Simulation summary

| Formula | System | Theory | Remark | ¹¹⁵In quadrupolar coupling constant C_Q [MHz] | η_Q |
|---|---|---|---|---|---|
| amorphous InGaZnO4 (cooled at 270 K/ps) | In atom (with a share of the trapped electrons; neighbours O at 2.16, 2.22, 2.23 and 2.34 Å; nearest metal Zn at 2.61 Å; 1.88 Å from the defect) at an O vacancy holding one H (charge -1; as H on metal; the missing O was bonded to 2 In and 1 Ga; nearest metals Zn at 1.5 Å, In at 1.9 Å, Zn at 2.1 Å, Zn at 2.6 Å and Ga at 3.0 Å) | HSE06 on r²SCAN geometries | such values missed their lab check, which had only other elements; a learned potential made the glass; metals trap two of the electrons, and in HSE06 such forms are almost never as stable as charge +1; includes a lasting rearrangement of the glass | -408 | 0.48 |